At the DFT-HSE06 level, the (11-20) surface of GdTlSe2 in R-3m (4.1 Å film) (remark: doubtful: it includes the strain energy of another functional's geometry) shows a surface formation energy of 0.42 J m⁻².